First-principles data

With rev-vdW-DF2, we obtain for Al(N(CH3)2)(CH3) adsorbed on Mo(321) a minimum bond length from adsorbed-species aluminum to surface molybdenum of 2.76 angstrom, a minimum bond length from adsorbed-species nitrogen to surface molybdenum of 2.17 angstrom, an Al–C bond length in the adsorbate of 1.99 angstrom, an Al–N bond length in the adsorbate of 2.03 angstrom and a longest C-N bond length in the adsorbate of 1.48 angstrom.